We ran r2SCAN on MgZnIn2Si2N6 [P1] and found that its average electron effective mass is 0.27 m_e.